- Ni(acac) adsorbed on Al-terminated NiAl(100), acac: acetylacetonate: r2SCAN+rVV10//rev-vdW-DF2 (remark: the same calculation in rev-vdW-DF2 missed its lab check) ΔE_form (ref. Ni(s), CH4(g), H2O(g), H2(g)) 2.53 eV